[PW91] polar orthorhombic HfO2(100) slab (Pca21), d_slab = 13.2 Å: E_vac − E_CBM = 2.95 eV; vs experimental value: HfO2 (phase not stated): electron affinity = 2.5 eV
[MACE-MPA-0 (machine-learned potential)] Co2AgPd (P2/m): cell volume per atom = 14.0 A^3/atom